DFT results

We ran vdW-DF-cx on C1 Ge1 Si4 in No. 156 (+2% (0001) biaxial strain, out-of-plane dimension fixed) and found that its calculated energy gap is 0.00 eV.